First-principles data

formula; symmetry; system; theory; Ir-Si bond length (most elongated bond of this type) under a tensile strain of 0% [Å]; Ir-Si bond length (most elongated bond of this type) under a tensile strain of 1% [Å]; Ir-Si bond length (most elongated bond of this type) under a tensile strain of 2.5% [Å]; Ir-Si bond length (most elongated bond of this type) under a tensile strain of 5% [Å]; Ir-Si bond length (most elongated bond of this type) under a tensile strain of 7.5% [Å]; Ir-Si bond length (most elongated bond of this type) under a tensile strain of 10% [Å]
IrSi; Pnma; MnP-type structure, axes b < a < c, in tension along [001], other stresses relaxed; r2SCAN meta-GGA; 2.455; 2.467; 2.486; 2.521; 2.566; 2.613